Formula	Case	Method	Remark	Result
substrate-free HfO$_2$ film with a thickness of 6 cation layers, cut parallel to the (001) plane of the polar Pca21 crystal	polarization along c, per 26 Å² cell: 1 H$_2$O on each side, 1 H⁺ removed from the positive side and added to the negative side	one-shot HSE06 on r2SCAN+rVV10 orbitals and geometries	not checked against measurements; sensitive to the arrangement of H; the k-mesh can miss a band edge	ionization energy at the positive polar face 7.77 eV; IP on the negative side of the polarization 6.53 eV; E$_{ea}$ (positively polarised face) 2.08 eV; electron affinity of the negative polar surface 0.84 eV; theoretical VBM–CBM gap (counting any surface states) 5.7 eV
Si vacancy with added 2 H near the interface of Si3N4 on Si(001)	3.8 Å from interface 1 on the Si side	HISS	one site in one model; the defect moves or rebonds away from this site; includes a wider rearrangement of the stack; not checked against measurements	E$_{bind}$(2 H) referenced to free atoms, positive for binding, q = 0 for both initial and final states 5.78 eV; E$_{bind}$(2 H) referenced to free atoms, positive for binding, q = -2 for both initial and final states 5.31 eV; binding energy (positive if bound) relative to 2 free H atoms (Fermi level at mid-gap of Si) 5.78 eV; binding energy (positive if bound) relative to 2 free H atoms (Fermi level at the CBM of Si) 5.50 eV